Simulation summary

DFT-PBEsol predicts that Hf2GeSiO8 (space group I-4) has a lattice parameter a of 4.779 angstrom, a cell length c of 10.40 angstrom, a theoretical density of 8.185 g/cm^3 and an average nearest-neighbor distance of 1.786 angstrom.
MACE-MPA-0 (machine-learned potential) gives MnCoF4 (space group Cmmm) a cell volume per atom of 13 Å^3/atom.
PET-OMAD-S+D3(BJ) (machine-learned potential) gives ordered Ba2Zr0.5Ti0.5SnO6 (space group I4/mmm) (biaxial ε_∥ = +1%, (100) plane) a total energy per atom referenced to zero strain of 2.730 meV atom⁻¹ and an avg. in-plane stress (+ = tension) of 3.182 GPa.
PET-OMat-S (machine-learned potential) gives BaLaTi2O6 (space group Fm-3m) ([001]–[110] shear strain: +2.25%) a total energy per atom referenced to zero strain of 1.857 meV atom⁻¹ and a shear stress component of 2.054 GPa.
PET-OMAD-S+D3(BJ) (machine-learned potential) predicts that K4ZnP2 (space group C222_1) (biaxial ε_∥ = +3%, (001) plane) has a total energy per atom referenced to zero strain of 7.093 meV atom⁻¹ and an avg. in-plane stress (+ = tension) of 1.278 GPa.
DFT (LDA) predicts that Ti2Nb2VN5 (space group R3m) (biaxial ε_∥ = +1.5%, (0001) plane) has a cell volume per atom of 10 Å^3/atom.
MACE-MPA-0 (machine-learned potential) gives TaNbO5 (space group Pm) (remark: doubtful) a formation energy per atom of -2.9 eV per atom.
PBE+U gives Li5V2Fe5O12 (space group C2) a lattice parameter a of 5.154 angstrom, a lattice parameter b of 9.077 angstrom, a cell length c of 9.973 angstrom and a lattice parameter β (conventional cell) of 100.2 °.
DFT-r2SCAN gives fluorite-type CoSi2 a near-Fermi-level density of states (DOS, window half-width ≈ 0.2 eV) of 0.321 states/eV per atom and an average v_F of 7.895 10⁵ m/s.
DFT-PBEsol gives RbGaO2 (space group Fd-3m) (biaxial ε_∥ = -2%, (001) plane) a total energy per atom referenced to zero strain of 1.930 meV atom⁻¹.
PBE+D3 predicts that MgSnN2 (space group R3m) has an elastic tensor component C44 of 39.35 GPa.
DFT-PBEsol gives Cd3HgZnSe5 (space group Cm) (Cm order with 67% unlike pairs) a total energy with respect to the Cm configuration with 33% unlike-atom pairs of 0.811 meV atom⁻¹.